Computed values

We ran HSE06 on the (11-20) surface of SrLaAg₂Ge₂ (space group P-3m1) (t_film = 6.8 Å) and found that its theoretical band gap is 0.00 eV.

When Hf₃Zn₂ (space group P4/mmm) is calculated with r²SCAN+SOC, the theoretical band gap is 0.00 eV.

When Mg3Rh3Bi (space group R-3m) is calculated with r2SCAN, the near-Fermi-level density of states (DOS, window half-width ≈ 0.4 eV) is 0.412 states/eV per atom.

When the (0 1 0) surface of VCoNi₂Si₅ (space group Imm2) (t_film = 7.6 Å) is calculated with HISS, the vacuum work function is 4.71 eV.

We ran r2SCAN on a neutral Ta antisite on the Rh site in ordered Ta₂.₅Nb₀.₅Rh (space group P-4m2) (cell size N_atoms = 32) and found that its average nearest-neighbor outward relaxation at the defect site is 0.005 Å and its largest displacement of a host atom is 0.020 Å.

We ran r2SCAN on Bi substituting for Ge (4-fold site) in Ba2AuIn4Ge3 (space group C222) (1 in 9) and found that its a-axis lattice constant is 7.124 Å, its unit-cell parameter b is 7.140 Å, its unit-cell parameter c is 10.81 Å, its average distance from the dopant site to its 4 nearest neighbors is 3.030 Å and its volume change per atom is 1.990 %.

When Al₂SiSe (space group I-42d) is calculated with LDA, the hole effective mass (harmonic mean over directions) is 0.553 m_0, the arithmetic mean of the Voigt and Reuss shear moduli is 32.31 GPa, the isotropic Young's modulus in the Voigt–Reuss–Hill (VRH) scheme is 83.26 GPa, the stiffness matrix element C11 is 92.80 GPa, the stiffness matrix element C12 is 53.66 GPa and the stiffness matrix element C13 is 49.89 GPa.

We ran PET-OMAD-S (machine-learned potential) on a Li-for-Si substitution in Ir₂Si (space group Pnma) (substituted fraction x = 1/8) and found that its substitutional energy is 1.31 eV.

When NbW₃Al₂N₆ (space group R3) is calculated with LDA (remark: doubtful: it includes the strain energy of another functional's geometry), the formation energy is -1.06 eV/atom.

When a Sc-for-Ti substitution (7-fold site) in Ti₅Se₄ (space group I4/m) (substituted fraction x = 1/15) is calculated with r2SCAN, the near-Fermi-level density of states (DOS, window half-width ≈ 0.4 eV) is 0.762 states/eV per atom.

We ran r2SCAN on the (100) surface of HgZn4S3Se2 (space group Imm2) (7.9 Å film) and found that its surface formation energy is 0.41 J/m².

When a P-for-Se substitution (site 4 of 8) in ordered CuGa₀.₇₅Al₀.₂₅Se₂ (space group P1) (substituted fraction x = 1/16) is calculated with LDA, the theoretical maximum gap around the Fermi energy is 0.266 eV and the theoretical energy separation between the highest filled and lowest empty states is 0.000 eV.